Computed values

Sc3Ru3As2P [No. 189] was studied in r2SCAN, where its real part of the dielectric function at 633 nm equals 11 and its absorptive part ε2 of the complex permittivity for 633 nm light equals 20.
PtRhTe2 [No. 160] was studied in r2SCAN+rVV10, where its real part of the dielectric function at 633 nm equals -5.5 and its absorptive part ε2 of the complex permittivity for 633 nm light equals 18.
Ca3Ni7Sn2 [No. 166] was studied in r2SCAN, where its real part of the dielectric function at 633 nm equals -6.1 and its absorptive part ε2 of the complex permittivity for 633 nm light equals 14.
Fe3Ir [Immm] was studied in r2SCAN, where its real part of the dielectric function at 633 nm equals -1.2 and its absorptive part ε2 of the complex permittivity for 633 nm light equals 22.
ZrRh4Al5 [No. 123] was studied in r2SCAN, where its real part of the dielectric function at 633 nm equals -3.5 and its absorptive part ε2 of the complex permittivity for 633 nm light equals 17.
MgCo4Sn6 [No. 121] was studied in r2SCAN, where its real part of the dielectric function at 633 nm equals 15 and its absorptive part ε2 of the complex permittivity for 633 nm light equals 19.
Within r2SCAN, ScNiRuZn [No. 47] is found to have a real part of the dielectric function at 633 nm of -1.2 and an absorptive part ε2 of the complex permittivity for 633 nm light of 25.
Within r2SCAN, Ba2CaPd2 [No. 71] is found to have a real part of the dielectric function at 633 nm of -0.92 and an absorptive part ε2 of the complex permittivity for 633 nm light of 12.
A15 Zr3Au [Pm-3n] was studied in r2SCAN, where its real part of the dielectric function at 633 nm equals -16 and its absorptive part ε2 of the complex permittivity for 633 nm light equals 25.
Within r2SCAN, gamma-brass (Cu5Zn8) is found to have a real part of the dielectric function at 633 nm of -17 and an absorptive part ε2 of the complex permittivity for 633 nm light of 25.
Within r2SCAN, HfPt [No. 62] is found to have a real part of the dielectric function at 633 nm of 6.9 and an absorptive part ε2 of the complex permittivity for 633 nm light of 17.
Within r2SCAN, MgAuGa5 [No. 123] is found to have a real part of the dielectric function at 633 nm of -21 and an absorptive part ε2 of the complex permittivity for 633 nm light of 27.